crystal  space group  method  threshold energy for direct absorption of 1 per micrometer [eV]  calculated absorption onset energy minus bandgap [eV]  threshold energy for direct absorption of 10 per micrometer [eV]  direct optical absorption coefficient α at λ = 589 nm [per μm]  ideal solar cell efficiency for a 0.5 μm thick absorber with direct absorption only [%]
Cs2Tl2CaCl6  #12  r2SCAN+rVV10 shifted to the HSE06 gap  5.06  0.25  5.45  0.00  0.0
C14H18N4Se2  #2  r2SCAN+rVV10 shifted to the HSE06 gap  3.51  0.03  4.01  0.00  1.2
NaNb3O8 (sodium triniobate)  #72  r2SCAN shifted to the HSE06 gap  3.94  0.15  4.61  0.00  0.1
LaCm3(PO4)4  Cm  r2SCAN shifted to the HSE06 gap  6.96  0.04  7.22  0.00  0.0
NaAgHfCl6  P-31c  r2SCAN+rVV10 shifted to the HSE06 gap  4.51  0.06  4.55  0.00  0.0
PbCd2NpO6  #146  r2SCAN shifted to the HSE06 gap  2.99  0.08  3.14  0.00  4.6
Rb3Co2PaO6  #12  r2SCAN+U shifted to the HSE06 gap  4.35  0.41  4.98  0.00  0.0
beta-lithium beryllium silicate  -  r2SCAN shifted to the HSE06 gap  8.59  0.55  8.96  0.00  0.0
Tl3La2AcS6  #12  r2SCAN+rVV10 shifted to the HSE06 gap  3.43  0.75  3.98  0.00  1.4
Ba3Sc2UO9  #164  r2SCAN shifted to the HSE06 gap  4.43  0.91  4.69  0.00  0.3
doubly ordered perovskite NaYNiWO6  -  r2SCAN+U shifted to the HSE06 gap  4.45  0.07  4.71  0.00  0.0
YNbO4 (yttrium niobate)  #12  r2SCAN shifted to the HSE06 gap  5.44  0.57  5.49  0.00  0.0
Ca5(BO3)3F  #8  r2SCAN shifted to the HSE06 gap  6.98  0.93  7.89  0.00  0.0
CaAg4Cl6  #8  r2SCAN+rVV10 shifted to the HSE06 gap  3.74  0.57  5.18  0.00  0.8
TlCaUBr6  #163  r2SCAN+U shifted to the HSE06 gap  3.05  0.02  3.43  0.00  3.9
CrH16C8O2Br2  #2  r2SCAN+rVV10 shifted to the HSE06 gap  3.49  0.02  6.28  0.00  0.8
Na2ReF6  P42/mnm  r2SCAN shifted to the HSE06 gap  6.00  1.95  8.16  0.00  0.0
Cs4Mg3F10  #64  r2SCAN shifted to the HSE06 gap  8.74  0.20  9.55  0.00  0.0
CsTl2Bi2Cl9  #164  r2SCAN+rVV10 shifted to the HSE06 gap  3.83  0.14  4.03  0.00  0.2
Ca2TeO5  #14  r2SCAN shifted to the HSE06 gap  4.86  0.34  5.64  0.00  0.0
C18H17N3O  #4  r2SCAN+rVV10 shifted to the HSE06 gap  3.73  0.02  3.73  0.00  0.4
K3Fe2(PO4)3  #15  r2SCAN+U shifted to the HSE06 gap  3.83  0.01  4.16  0.00  0.2
C6H6F4N2O3  #4  r2SCAN+rVV10 shifted to the HSE06 gap  4.36  0.00  4.48  0.00  0.0
La9In5S21  R3  r2SCAN shifted to the HSE06 gap  3.27  0.43  3.77  0.00  2.4
KCaBiCl6  #163  r2SCAN shifted to the HSE06 gap + spin-orbit coupling  4.05  0.01  4.05  0.00  0.0
Cd(NH3)2Cl2  C2/m  r2SCAN+rVV10 shifted to the HSE06 gap  5.56  0.48  6.49  0.00  0.0
RbCuF3 (rubidium copper trifluoride)  #140  r2SCAN shifted to the HSE06 gap  4.66  0.03  4.66  0.00  0.0
Mg2(PO4)(OH)·3H2O  #14  r2SCAN shifted to the HSE06 gap  7.60  0.56  8.61  0.00  0.0
ZnTi2O2(PO4)2  #43  r2SCAN shifted to the HSE06 gap  4.73  0.02  4.91  0.00  0.0
Bi4V2O11  #8  r2SCAN shifted to the HSE06 gap + spin-orbit coupling  3.61  0.13  3.98  0.00  0.8
C2H15MgNO11S  #2  r2SCAN+rVV10 shifted to the HSE06 gap  7.44  0.09  8.09  0.00  0.0
NaAg2AcF8  I422  r2SCAN shifted to the HSE06 gap  3.20  0.08  3.20  0.00  0.7